Computed values

* oxygen diffusion along the CSL heterointerface of Cu(111) and Ti(0001), matched at 4:3 surface cells, rotated by 30°, Ti strained by -0.6% and -0.6%: PBEsol (remark: the same calculation in r2SCAN missed its lab check; an idealized interface; the defect probably lies lower away from the interface; a lower state lies just beyond the searched zone) energy difference between interstitial O and the most stable state of O there 0.00 eV